| formula | symmetry | theory | remark | energy relative to the P4̄m2 phase [meV/atom] |
|---|---|---|---|---|
| trigonal ordered HgSe₀.₅Te₀.₅ | P3m1 | r2SCAN meta-GGA | - | 9.14 |
| HfTiO4 | P21/c | r2SCAN meta-GGA | - | -88.77 |
| monoclinic aluminium tantalate | P2/c | MACE-MPA-0 (machine-learned potential) | - | -185.7 |
| β-bismuth niobate | - | r2SCAN meta-GGA | - | -270.8 |
| fergusonite yttrium tantalate | C2/c | GGA-PBE | - | -230.3 |
| tetragonal HfSnO₄ | I4₁/a | rSCAN | doubtful: it includes the strain energy of another functional's geometry | -23.36 |
| trigonal ordered CdSe₀.₅Te₀.₅ | P3m1 | RPBE+D3 | doubtful: it includes the strain energy of another functional's geometry | 1.41 |
| ScTaO4 | C2/c | r2SCAN meta-GGA | - | -96.78 |